Simulation summary

With CCSD(T)//ωB97X-D3(BJ), we obtain for the gas-phase dissociative electron attachment e⁻ + ReO3(OMe) → ReO2(OMe) + O⁻ (remark: not checked against measurements; some of this molecule's thresholds have a large triples correction) a reaction threshold energy from thermochemistry at 0 K of 4.44 eV.
With r2SCAN-D4//ωB97X-D3(BJ), we obtain for the gas-phase dissociative ionization e⁻ + ZnMe(dmae) → ZnMe⁺ + dmae + 2 e⁻ (dmae: 2-dimethylaminoethoxo) (remark: not checked against measurements) a reaction threshold energy from thermochemistry at 0 K of 11.29 eV.
With CCSD(T)//ωB97X-D3(BJ), we obtain for the gas-phase dissociative electron attachment e⁻ + TaI2 → TaI⁻ + I (remark: not checked against measurements; includes a large, rough spin-orbit shift; a ground state's spin is unsure) a reaction threshold energy from thermochemistry at 0 K of 2.10 eV.
With r2SCAN-D4//ωB97X-D3(BJ), we obtain for the gas-phase DEA pathway of SiF$_3$(NCO) with SiF$_3$⁻ as the ionic fragment and NCO as the neutral fragment (remark: not checked against measurements) a reaction threshold energy from thermochemistry at 0 K of 3.12 eV.